Calculations on xenotime O4PYb with r²SCAN yield a total magnetic moment per atom of 0.17 Bohr magnetons per atom.